[r2SCAN with HSE06 band edges] ferroelectric orthorhombic O2Zr, Sn on the Zr site, at the chemical potential limit most favorable to the defect (remark: further charges may be stable): charge-state 0 formation energy (EF at the VB maximum) = 0.62 eV, charge-state -1 formation energy (EF at the VB maximum) = 5.20 eV, charge-state -2 formation energy (EF at the VB maximum) = 9.32 eV
[r2SCAN with HSE06 band edges] BeHgSe2 (space group I-42d, tetragonal), F on the Se site, at the chemical potential limit most favorable to the defect: charge-state +1 formation energy (EF at the VB maximum) = 0.52 eV, charge-state -1 formation energy (EF at the VB maximum) = 2.85 eV, charge-state -2 formation energy (EF at the VB maximum) = 5.21 eV, charge-state -3 formation energy (EF at the VB maximum) = 7.38 eV